compound & symmetry & system & method & volume [Å³/atom] \\
\hline
cubic La₆GdSe₈ & Fm-3m & (001) biaxial strain, ε = -1.2% & PET-OMat-S (machine-learned potential) & 29.3 \\